First-principles data

Within ωB97X-D3(BJ), gaseous MoSCl2⁺ (doublet, cation of: dichlorosulfidomolybdenum) is found to have a Hirshfeld charge on the Mo atom of 0.82 e, a Hirshfeld charge on the S atom of 0.12 e, a Hirshfeld charge on each Cl atom of 0.03 e, a Hirshfeld spin population on the Mo atom of 1.02, a Hirshfeld spin population on the S atom of -0.10 and a Hirshfeld spin population on each Cl atom of 0.04.
Within one-shot HSE06 on r2SCAN+rVV10 orbitals and geometries, a free-standing (210) slab of antipolar orthorhombic (Pbca) ZrO2 with 7 cation layers (Miller indices referred to a 10.1 × 5.3 × 5.1 Å cell, clean surface) (remark: this method missed its lab check; the k-mesh can miss a band edge) is found to have an ionisation energy (from the bulk band edge, face with the higher vacuum level) of 7.13 eV and an ionisation energy (from the bulk band edge, face with the lower vacuum level) of 7.00 eV.
A free-standing 1.76 nm thick (11-20) film of Ru (P63/mmc) (13 atomic layers) was studied in PBEsol + non-self-consistent spin-orbit coupling on rescaled r2SCAN geometries (remark: functionals differ widely on its moments), where its density of states at the Fermi level equals 1.02 states/(eV atom).
The etch step (*Ge)(*GeH)(*Si)SiF + HF(g) + H2O(g) → (*GeH)(*Si)SiF2 + *GeH + H2O(g) (HF breaking the Si-Ge back bond, with H2O as the proton's relay) on Si0.5Ge0.5(100)-(2×1), with one H on each dimer atom (at the Si that starts bonded to F at 1.61, Si at 2.36, Ge at 2.39 and Ge at 2.46 Å, whose 2.39 Å bond breaks, 1.22 nm² cell) was studied in r2SCAN+rVV10 (remark: one random arrangement of the alloy), where its zero-point correction to the co-adsorption energy of both molecules before reaction equals 0.16 eV and its zero-point correction to the reaction energy (from the separated reactants to the separated products) equals 0.01 eV.